Calculations on Sc7As2Te2 (Imm2) with r2SCAN yield a bare intraband plasma frequency ħω_p of 1.40 eV, a minimum unscreened plasma energy over polarizations of 1.13 eV, a position of the lowest plasmon resonance of 16.42 eV, a solar absorptance αs (opaque) of 55 %, a T_vis of a 10 nm film of 43 % and a hyperbolic bandwidth of 0.00 eV.
Calculations on calcium cobalt scandium oxide (Ca2CoScO6) (P21/c, monoclinic) with r2SCAN+U yield a dNN(Co–O) of 1.85 Å, a dNN(Sc–O) of 2.05 Å and a dNN(Ca–O) of 2.34 Å.
With r2SCAN, we obtain for intermetallic Sc5PdGa2 (I4/mcm, tetragonal) a 3d orbital population per Sc atom (occupied states) of 1.7, a centre of gravity of the occupied Sc 3d states with respect to the Fermi energy of -1.41 eV, a 4d orbital population per Pd atom (occupied states) of 9.3, a centre of gravity of the occupied Pd 4d states with respect to the Fermi energy of -3.38 eV, a 4s orbital population per Ga atom (occupied states) of 1.2 and a centre of gravity of the occupied Ga 4s states with respect to the Fermi energy of -6.51 eV.
With r2SCAN, we obtain for intermetallic YCuSn (Pnma, orthorhombic) a 4d orbital population per Y atom (occupied states) of 2.1, a centre of gravity of the occupied Y 4d states with respect to the Fermi energy of -2.43 eV, a 3d orbital population per Cu atom (occupied states) of 9.7, a centre of gravity of the occupied Cu 3d states with respect to the Fermi energy of -3.30 eV, a 5s orbital population per Sn atom (occupied states) of 1.4 and a centre of gravity of the occupied Sn 5s states with respect to the Fermi energy of -8.00 eV.
Calculations on intermetallic Sr3Ag11 (Immm, orthorhombic) with r2SCAN yield an atomic volume of 22.7 A^3/atom.
Calculations on CoRh2InB (P4/mmm) with r2SCAN yield a Vzz(Co) of -9.65 ×10²¹ V/m², an EFG asymmetry parameter η at the Co site of 0.08, a modulus of the cobalt nuclear quadrupole coupling e²Qq/h of 98.0 MHz, a highest Co NQR frequency of 21.0 MHz, a Vzz(Rh) of -4.69 ×10²¹ V/m² and an EFG asymmetry parameter η at the Rh site of 0.10.
With r2SCAN, we obtain for radium gold oxide (RaAu2O4) (I41/a, tetragonal) a Vzz(Ra) of 12.2 ×10²¹ V/m², an EFG asymmetry parameter η at the Ra site of 0.00, a Vzz(O) of -14.5 ×10²¹ V/m², an EFG asymmetry parameter η at the O site of 0.83, a modulus of the oxygen nuclear quadrupole coupling e²Qq/h of 8.99 MHz and a highest O NQR frequency of 2.44 MHz.
Calculations on intermetallic IrAuZn (P4/nmm, tetragonal) with r2SCAN yield an average partial charge on iridium by Bader partitioning of -0.31 e, an average partial charge on gold by Bader partitioning of -0.27 e and an average partial charge on zinc by Bader partitioning of 0.58 e.
Calculations on Ca3Ga4 (Immm) with r2SCAN yield an avg. Bader vol. (Ca) of 15.8 Å3 and an avg. Bader vol. (Ga) of 31.4 Å3.
Calculations on GdYPBr2 (P3m1, trigonal) with r2SCAN+rVV10 yield a Vzz(Gd) of 0.20 ×10²¹ V/m², an EFG asymmetry parameter η at the Gd site of 0.62, a modulus of the gadolinium nuclear quadrupole coupling e²Qq/h of 6.16 MHz, a highest Gd NQR frequency of 3.27 MHz, a Vzz(Y) of 0.37 ×10²¹ V/m² and an EFG asymmetry parameter η at the Y site of 0.17.
Calculations on calcium lanthanum vanadium oxide (Ca3LaV4O12) (Pm, monoclinic) with r2SCAN+U yield a log-log slope of magnetic moment versus volume of 0.54 and a K of 191 GPa.
Calculations on potassium strontium niobium chloride (K2SrNb6Cl18) (R-3, rhombohedral) with r2SCAN shifted to the HSE06 gap yield a calculated energy difference ΔE (absorption onset minus band gap) of 0.00 eV, a photon energy at which the direct absorption coefficient reaches 10 μm⁻¹ of 1.59 eV, a direct-transition absorption coefficient α(589 nm) of 0.00 per μm and a η_max of an ideal 0.5 μm thick solar cell (direct transitions only) of 16.6 %.
Calculations on C12H13N3S (P-1, triclinic) with r2SCAN with spin–orbit coupling yield a valence-band spin-splitting energy of 0.00 meV, a k-linear spin-splitting coefficient of the valence band of 0.00 eV Å, a conduction-band spin splitting Δc of 0.00 meV and a spin-splitting coefficient α for conduction electrons of 0.00 eV Å.
With r2SCAN, we obtain for intermetallic Sc2Pd3Sn (P-3m1, trigonal) a bare intraband plasma frequency ħω_p of 3.14 eV, a position of the lowest plasmon resonance of 12.31 eV, a −ε1/ε2 at 633 nm of 0.12, a solar absorptance αs (opaque) of 44 %, a T_vis of a 10 nm film of 44 % and a hyperbolic bandwidth of 0.00 eV.
With r2SCAN, we obtain for TbAuAl (Pnma) a compression modulus of 102 GPa.
Calculations on SrPdIn2 (Cmcm) with r2SCAN (remark: metallic, and in good metals electrons carry most of the heat) yield an electronic thermal conductivity κe at room temperature estimated using the Wiedemann-Franz law of 34 W/m·K, a B/G of 1.98, a longitudinal sound velocity vL of 3.50 km s⁻¹, a transverse sound velocity of 1.92 km s⁻¹, a mean sound velocity vm of 2.14 km s⁻¹, a Debye temperature (ΘD) of 219 K and an amorphous limit of the lattice thermal conductivity of 0.48 W/m·K.